Calculated properties

* gas-phase dissociation tBu-dad → (CH3)3CNCHCHNC(CH2)(CH3)2 + H, parent molecule: 1,4-di-tert-butyl-1,4-diazabutadiene: ωB97M-V//ωB97X-D3(BJ) (remark: not checked against measurements) 0 K bond dissociation energy 4.34 eV
* clean anatase TiO$_2$(101) surface, reaction MoO2Cl* → MoO2* + Cl* (further dissociation; following MoO2Cl2 → MoO2Cl* + Cl*; the grafted Mo is bonded to two O of the surface), slab model with a 1.16 nm² lateral cell: transition-state theory on HSE06-D3(BJ)//r2SCAN+rVV10 (remark: not checked against measurements) log10(k/s⁻¹) at 100 °C -2.7, log10(k/s⁻¹) at 200 °C 0.4, log10(k/s⁻¹) at 300 °C 2.5, log10(k/s⁻¹) at 400 °C 3.9
* gas-phase dissociation CuCp(C2Me2)⁻ → Cu(C2Me2) + Cp⁻, C2Me2: 2-butyne: ωB97M-V//ωB97X-D3(BJ) (remark: not checked against measurements; the ion is at best metastable; a dipole-bound anion wouldn't show in this basis) energy of dissociation at 0 K 1.69 eV
* surface reaction SiCl$_2$OCH(CH$_2$N(CH$_3$)$_2$)(CH$_3$)(ads) → SiClOCH(CH$_2$N(CH$_3$)$_2$)(CH$_3$)(ads) + Cl(ads) on δ-Ni$_2$Si(100) (Ni termination, b < a < c setting): rev-vdW-DF2 (remark: this method missed its lab check) forward barrier E$_a$,fwd, referenced to the adsorbed reactant 0.22 eV
* (Li, In)-codoped w-ZnO with Li on 16.7% and In on 16.7% of cation sites, single-domain, fully relaxed Zn$_{32}$Li$_8$In$_8$O$_{48}$ supercell, one special quasi-random structure: LDA (remark: not checked against measurements; the gap is narrow, which makes responses unsure) elastic stiffness constant C$_{11}$ 170 GPa, elastic stiffness constant C$_{12}$ 105 GPa, elastic stiffness constant C$_{13}$ 95 GPa, elastic stiffness constant C$_{33}$ 137 GPa, elastic stiffness constant C$_{44}$ 34 GPa
* monoclinic HfO2 (P21/c), Si on Hf's site next to a vacancy of Hf, charge -3, spin 1/2, about C1 symmetry: HSE06 net spin magnetization summed over all Hf sites -0.02 electrons, net spin magnetization summed over all O sites 1.02 electrons, net spin magnetization summed over all Si sites 0.00 electrons
* gas-phase ion-pair formation e⁻ + SnMe3(NEt2) → SnMe3⁻ + NEt2⁺ (rearranged) + e⁻: ωB97M-V//ωB97X-D3(BJ) (remark: not checked against measurements) thermochemical onset at 0 K 6.24 eV
* the reaction (EtCp)* → cyclo[C(CH2CH2)CHCHCHCH]* + H* on Mo(110): optB88-vdW//rev-vdW-DF2 (remark: the same calculation in rev-vdW-DF2 missed its lab check) forward barrier E$_a$,fwd, referenced to the adsorbed reactant 0.73 eV
* the gas-phase dissociative ionization e⁻ + Mo(C2H4)(CO)2 → Mo(CO)2⁺ + C2H4 + 2 e⁻: r2SCAN-D4//ωB97X-D3(BJ) (remark: not checked against measurements) thermochemical onset at 0 K 9.31 eV
* single Ti atom on free-standing monolayer 1H-MoS$_2$ with a V_MoS3 vacancy complex (one Mo and three neighbouring S, cut from the upper face): HSE06+rVV10 on r2SCAN+rVV10 geometries (remark: the same calculation in r2SCAN+rVV10 missed its lab check) −ΔE$_{ads}$ at the most stable site, relative to the free atom 6.88 eV, energy change from an adatom on the pristine sheet to the most stable site -4.66 eV
* dissociative attachment of a free electron to TaCl$_2$(NH$_2$) (gas phase, products TaCl(NH$_2$)⁻ and Cl): B2GP-PLYP-D3(BJ)//ωB97X-D3(BJ) (remark: not checked against measurements; a ground state's spin is unsure) thermochemical onset at 0 K 4.06 eV
* Cu_2 cluster on H-terminated Si$_{0.5}$Ge$_{0.5}$(100)-(2×1) (one H per dimer atom), most stable structure located, not reacted with the substrate: rev-vdW-DF2 (remark: the same calculation in r2SCAN+rVV10 missed its lab check; an atom lies within the surface; includes the cost of raising sunken adatoms to the surface; rests on an intact structure that is metastable against reacting with the surface) energy gain per atom on clustering of isolated adatoms (positive if clustering is favourable) 0.44 eV, E$_{detach}$ (one atom to an isolated adatom) 0.88 eV